First-principles data

- LiMnPO4 [I-4]: DFT-LDA computed energy band gap 2.19 eV
- Cd3HgZnTe5 [R3m], (11-20) surface, 9.2 Å film: DFT (PBE) computed energy band gap 1.20 eV
- (100)-oriented Mg5ZnO6 surface [C2/m], 6.4 Å film: DFT-LDA computed energy band gap 2.85 eV
- Se5S4 [P1]: r²SCAN+rVV10 computed energy band gap 1.19 eV